Computed values

ZnBe3Se4 (space group I-42m); DD-r2SCANH with spin-orbit coupling; computed band gap 3.91 eV
GeS2F12 (space group Pnnm); HSE06 hybrid DFT; computed band gap 7.01 eV